At the PBE level, half-Heusler YNiBi in F-43m shows a total magnetic moment per atom of 0.00 μB per atom.
According to r2SCAN+D4, molybdenum sulfoselenide in R-3m has a computed difference between the minimum direct gap and the fundamental band gap of the freestanding monolayer of 0.05 eV, a monolayer ionization potential of 5.84 eV, a ΔE_vac across an isolated layer of 0.75 eV, a computed bulk-to-monolayer band-gap widening of 1.35 eV and an areal magnetization of an isolated monolayer of 0 μB per nm².
According to AFQMC on cohesion (with the RPA's size correction), delafossite CuAlO2 in R-3m has an E_coh (AFQMC) of 5.53 eV/atom and a proportion of the cohesion energy arising from correlation effects of 37 %.
At the r2SCAN+U level, Cr5O8 in C2 (remark: the magnetic order is undecided) shows a highest magnetic moment on any atom of 2.39 μB, a saturation magnetisation μ_0M_s of 0.00 T, an unsigned degree of spin polarisation at E_F of 0.0 % and a magnetic energy difference ΔE = E_other − E_FM (lowest-energy other order) of -9 meV per magnetic atom.
At the r2SCAN+rVV10 level, Tl2ZnBr4 in P21 shows a bulk modulus B of 17 GPa.
According to r2SCAN+U, Rb2TlFeF6 in Fm-3m has a total magnetic moment per atom of 0.00 μB per atom.
According to r2SCAN, K2Ba2OTe2 in I4/mmm has an atomic volume of 36.4 A^3/atom.
According to r2SCAN, Sc2VWC4 in P-6m2 has an atomic volume of 10.8 A^3/atom.
According to r2SCAN+rVV10, RbMg2HTe2 in P4/mmm has a total magnetic moment per atom of 0.00 μB per atom.
According to PBE, LiSc3Mg3Ga2 in P-62m has a ΔH_f of -0.29 eV/atom.
At the r2SCAN level, Sc2Fe3As in P63/mmc (remark: the magnetic order is undecided) shows a total magnetic moment per atom of 0.00 μB per atom.
At the r2SCAN level, MgAl2O4 in Cmcm shows a crystallographic density D_x of 3.96 g/cm3, a ΔE vs. competing phases of 96 meV per atom and a crystal binding energy relative to isolated atoms of 6.05 eV/atom. Experiment gives MgAl2O4 (Fd-3m) a cohesive energy of 6.101 eV per atom. Experiment gives MgAl2O4 (spinel, Fd-3m) a density of 3.55 g/cm³ (specific gravity of mineral).